[DFT (PBEsol)] WMoN2 [P-3m1, #164], +1% biaxial strain in the (0001) plane: a = 2.860 Å, unit-cell edge length c = 5.660 Å, density ρ = 12.75 g/cm^3, mean nearest-neighbor separation = 2.172 Å, shortest bond length from Mo to its first coordination sphere = 2.180 Å, longest Mo–neighbour distance in the first coordination sphere = 2.180 Å
[rev-vdW-DF2] GeSnO2 [P4mm, #99]: electron effective mass = 0.29 mₑ